First-principles data

r2SCAN+rVV10 gives a neutral N atom on Sb's site in adsorbate-free GaSb(110) (cell cross-section 1.58 nm² parallel to the surface) a Bader charge of the N atom (in the top atomic layer) of -1.53 e, a Bader charge of the N atom (in the second atomic layer) of -1.51 e, a Bader charge of the N atom (in the third atomic layer) of -1.48 e, a Bader charge of the N atom (in the fourth atomic layer) of -1.48 e and a Bader charge of the N atom (in the sixth atomic layer) of -1.48 e.

r2SCAN+rVV10 gives N_Sb in tetragonal ordered AlSb₀.₅As₀.₅ in P4̄m2 (alloy with ordered site occupancies) a Bader charge of the N atom (defect charge 0) of -2.46 e.